We ran r2SCAN on InPd4Mn2Sb [R-3m] and found that its magnetic moment on the manganese atom is 4.22 Bohr magnetons and its magnetic moment on the indium atom is -0.03 Bohr magnetons.